Calculated properties

## ordered Sn₀.₅Si₀.₅O₂(0 1 0) surface (Cmmm, #65), thickness t = 6.4 Å
PBE results
electron affinity (EA): 5.76 eV

## TaInS₂Se₂ (Pm, #6), atomically thin sheet, 2 ML
PBE+D3(BJ) results
remark: doubtful
electron affinity (EA): 5.48 eV

## indium monotelluride (R3m, #160), atomically thin sheet, 1L
vdW-DF-cx results
electron affinity (EA): 3.76 eV

## yttrium niobate(0 0 1) surface (P2/c, #13), thickness t = 7.9 Å
r²SCAN results
electron affinity (EA): 3.47 eV

## ordered AlSe₀.₅S₀.₅(1 0 0) surface (Pmn2₁, #31), thickness t = 3.7 Å
PBE results
electron affinity (EA): 3.41 eV

## gallium antimonide(1 1 0) surface, thickness t = 17.6 Å
TPSS results
electron affinity (EA): 4.04 eV
observed: electron affinity 4.06 eV (single crystal, (110) face, photoelectric threshold minus gap)

## BiSb₃SeTe₅, atomically thin sheet
PBE results
electron affinity (EA): 4.31 eV

## TiZrSeSO₄, atomically thin sheet
HSEsol results
remark: doubtful
electron affinity (EA): 4.65 eV

## Si2N2O (Cmc21), (010) surface, 8.3 Å film
PBE results
electron affinity (EA): 3.62 eV

## Zn₂MgO₃(1 0 0) surface (Cmc2₁, #36), thickness t = 14.6 Å
WC results
electron affinity (EA): 4.54 eV

## α-germanium telluride(112̄0) surface (R3m, #160), thickness t = 6.3 Å
LDA results
electron affinity (EA): 4.57 eV
observed: GeTe (R3m): electron affinity 4.2 eV (2e+20 carriers per cm³, from Al-Al2O3-GeTe junction, tunnelling)

## boron nitride, silicon dopant on a boron site (Si_B) in a sheet, dopant: Si, 6.25%
HSEsol results
remark: doubtful
electron affinity (EA): 2.39 eV

## zinc metagermanate ilmenite(112̄0) surface, thickness t = 5.0 Å
r²SCAN results
electron affinity (EA): 4.75 eV

## anatase hafnium oxide(0 0 1) surface, thickness t = 5.3 Å
PW91 results
electron affinity (EA): 2.15 eV
observed: HfO2 (phase not stated): electron affinity 2.7 eV

## 2H-WSSe, atomically thin sheet, 3 ML
rSCAN results
remark: doubtful
electron affinity (EA): 3.41 eV

## LaYGeI2 (R3m), sheet, 2 layers
LDA results
remark: doubtful
electron affinity (EA): 4.68 eV

## PtSnS₂Se₂ (Pm, #6), atomically thin sheet, 1L
r2SCAN+rVV10 results
remark: doubtful
electron affinity (EA): 4.65 eV

## SnGeSeTe (P2₁/m, #11), atomically thin sheet, 1L
LDA results
remark: doubtful
electron affinity (EA): 3.68 eV

## Sb₂SeTe₂(0 1 0) surface (Cm, #8), thickness t = 8.4 Å
HSE06 results
electron affinity (EA): 3.89 eV

## ordered ZnS₀.₅Se₀.₅(112̄0) surface (P3m1, #156), thickness t = 7.9 Å
RPBE results
electron affinity (EA): 3.52 eV

## anatase-type ZrO2 (I41/amd), (100) surface, 8.1 Å film
PBE results
electron affinity (EA): 2.95 eV
observed: ZrO2 (phase not stated): electron affinity 2.4 eV

## ordered In₀.₅Ga₀.₅Se (P6₃mc, #186), atomically thin sheet, 3 ML
PBE+D3 results
remark: doubtful
electron affinity (EA): 4.38 eV

## Ga₄In₂Se₃S₃, atomically thin sheet
PBEsol results
remark: doubtful
electron affinity (EA): 4.08 eV

## SnZrS₄ (P2/m, #10), atomically thin sheet, 1L
optB88-vdW results
electron affinity (EA): 6.51 eV

## magnesium iodide, atomically thin sheet
revTPSS results
electron affinity (EA): 2.66 eV

## 2H-tungsten ditelluride (P6₃/mmc, #194), atomically thin sheet, 3 ML
HSE06@PBE results
electron affinity (EA): 3.39 eV

## Zr₂Hf₂Se₃S₅, atomically thin sheet
PBE results
electron affinity (EA): 5.20 eV

## CuBiOTe (P4/nmm), (100) surface, 4.0 Å film
r2SCAN+rVV10 results
electron affinity (EA): 3.70 eV

## ordered GeS₀.₅Se₀.₅ (P2₁/m, #11), atomically thin sheet, 4 ML
LDA results
electron affinity (EA): 3.82 eV

## α-quartz SiO2 (P3221), (0001) surface, 5.5 Å film
PW91 results
electron affinity (EA): 4.77 eV
observed: SiO2 (phase not stated): electron affinity 0.9 eV

## W2Te3S, sheet
LDA results
electron affinity (EA): 3.99 eV

## Na₂KAsO₄(1 0 0) surface (I4̄2m, #121), thickness t = 8.6 Å
PBEsol results
electron affinity (EA): 3.04 eV